Computed values

barium monogermanide (Cmcm)
functional: r2SCAN+rVV10, from the optical spectrum
free-carrier plasma frequency ω<sub>p</sub>: 1.81 eV

Pd5As (C2/m)
functional: r2SCAN, from the optical spectrum
free-carrier plasma frequency ω<sub>p</sub>: 3.55 eV